Calculated properties

## ScIn2N3 (Immm)
rev-vdW-DF2 results
calculated widest DOS gap near the Fermi level E_F: 0.784 eV
calculated occupied-unoccupied gap: 0.784 eV

## Cr3 Ga1 V4 (P4/mmm, #123), neutral Cr vacancy defect (site 1 of 3), calculated in a cell of 32 atoms
TM results
mean density of states in a window of roughly ±0.4 eV centred on E_F: 0.889 states/eV per atom

## Si2 Ta3 (P4/mbm, #127), neutral Ta antisite on the Si site, calculated in a cell of 30 atoms
PBEsol results
mean density of states in a window of roughly ±0.4 eV centred on E_F: 0.517 states/eV per atom

## Al1 Zr4 (I4/m, #87), (001)-oriented surface, t_film = 4.2 Å
TM results
mean density of states in a window of roughly ±0.2 eV centred on E_F: 1.388 states/eV per atom

## TiSn2S2Se4 (C2/m)
rVV10 results
bulk modulus K: 36 GPa

## CsCl-type CoSi (Pm-3m, #221), Ti substituting for Co, 25% Ti doping
LDA results
mean density of states in a window of roughly ±0.4 eV centred on E_F: 0.708 states/eV per atom
spin polarisation near the Fermi level: -17.47 %
net spin magnetisation per cell: 1.149 Bohr magnetons
maximum local spin moment: 0.408 Bohr magnetons

## rock-salt ZnO (Fm-3m), Nb substituting for Zn, 1 in 16
PET-OMat-S (machine-learned potential) results
substitution energy E_sub: 1.04 eV

## C1 Ge3 Si1 (Cm, #8), (010)-oriented surface, t_film = 5.5 Å
r²SCAN results
electron affinity: 4.30 eV